First-principles data

With r²SCAN, we obtain for a (0 1 0)-oriented surface of Y4CuTe3 [#63] an E_vac − E_F of 3.33 eV.
With r²SCAN, we obtain for a (01-12)-oriented surface of ZrTa2C3 [#164] an E_vac − E_F of 3.36 eV.
With r²SCAN, we obtain for the (150) surface of V5C2 [C2/m] an E_vac − E_F of 3.42 eV.
Calculations on a (0 0 1)-oriented surface of ordered Ta0.5Nb0.5O2 [#65] with r²SCAN yield an E_vac − E_F of 3.56 eV.
When the (211) surface of W (Im-3m) is measured, the work function is 4.5 eV ((211) face, photoelectric). Calculations on a (2 1 1)-oriented surface of W (tungsten) with r²SCAN yield an E_vac − E_F of 4.35 eV.
Calculations on a (0 0 1)-oriented surface of SrIrAl4Si2 [#123] with r²SCAN yield an E_vac − E_F of 2.40 eV.
Calculations on a (0 1 0)-oriented surface of CrB-type calcium monosilicide [#63] with r²SCAN yield an E_vac − E_F of 1.90 eV.
With r2SCAN+rVV10, we obtain for the (102) surface of Ca3CuAg [P21/m] an E_vac − E_F of 2.63 eV.
With r²SCAN, we obtain for a (0 1 1)-oriented surface of NbSn2 [#70] an E_vac − E_F of 4.17 eV.
With r2SCAN+U, we obtain for a (2 1 3)-oriented surface of EuMoO4 (europium(II) molybdate) [#88] an E_vac − E_F of 4.48 eV.
Calculations on a (1 1 2)-oriented surface of La2Bi [#139] with r²SCAN yield an E_vac − E_F of 3.00 eV.
Calculations on a (0 0 1)-oriented surface of Pt2Cd [#141] with RPBE yield an E_vac − E_F of 4.55 eV.
Calculations on a (0 1 0)-oriented surface of ScSn7O16 [#71] with r²SCAN yield an E_vac − E_F of 7.99 eV.
Calculations on the (21-31) surface of BaSi2 [P6/mmm] with r²SCAN yield an E_vac − E_F of 3.02 eV.
With r²SCAN, we obtain for a (1 0 0)-oriented surface of BiPdS [#198] an E_vac − E_F of 4.60 eV.
With r²SCAN, we obtain for a (0 3 -1)-oriented surface of Pt2Au13 [#2] an E_vac − E_F of 5.30 eV.
With r²SCAN, we obtain for the (131) surface of ScIn2 [Cmmm] an E_vac − E_F of 4.06 eV.
Calculations on a (0 1 0)-oriented surface of FeAl3Si2 [#60] (nonmagnetic calculation) with GGA-PBEsol yield an E_vac − E_F of 4.40 eV.
Calculations on the (211) surface of TiRh4 [I4/m] with r²SCAN yield an E_vac − E_F of 4.07 eV.
Calculations on a (1 0 3)-oriented surface of EuNi2Sb2 [#139] with r2SCAN+rVV10 yield an E_vac − E_F of 4.13 eV.
With r2SCAN+rVV10, we obtain for a (10-10)-oriented surface of Ta2Mo3Si [#194] an E_vac − E_F of 4.55 eV.
With r²SCAN, we obtain for a (2 1 1)-oriented surface of NpPd8 [#139] an E_vac − E_F of 4.35 eV.
With r2SCAN+rVV10, we obtain for the (01-13) surface of Y3Zn2Al [P-3m1] an E_vac − E_F of 3.54 eV.
Calculations on a (0 1 3)-oriented surface of TaVW [#74] with r²SCAN yield an E_vac − E_F of 4.09 eV.
Calculations on a (0 1 0)-oriented surface of In2SbTe3 [#71] with RPBE yield an E_vac − E_F of 4.23 eV.
With r²SCAN, we obtain for a (1 0 3)-oriented surface of LaRu2Si2N [#139] an E_vac − E_F of 4.21 eV.
Calculations on a (0 1 0)-oriented surface of Ba8IrO2 [#12] with r2SCAN+rVV10 yield an E_vac − E_F of 2.31 eV.
Calculations on the (110) surface of TaBe12 [I4/mmm] with r²SCAN yield an E_vac − E_F of 4.84 eV.
In experiments on NiSi (Pnma), the work function is 4.84 eV (approximate value). With r²SCAN, we obtain for a (1 0 0)-oriented surface of CsCl-type nickel monosilicide (nonmagnetic calculation) an E_vac − E_F of 4.98 eV.
With GGA-PBEsol, we obtain for a (1 0 1)-oriented surface of layered perovskite Sr2MoO4 an E_vac − E_F of 2.44 eV.
Calculations on a (1 1 0)-oriented surface of HoTl [#221] with r²SCAN yield an E_vac − E_F of 3.74 eV.
Calculations on a (1 0 3)-oriented surface of TlAgTe2 [#129] with r2SCAN+rVV10 yield an E_vac − E_F of 4.91 eV.